Simulation summary

Task: estimate the r2SCAN+rVV10 result for the neutral Ag vacancy in tetragonal AgI₂Rb (I-4m2, No. 119) (36-atom cell, from the pure elements).
Answer: E_f 1.18 eV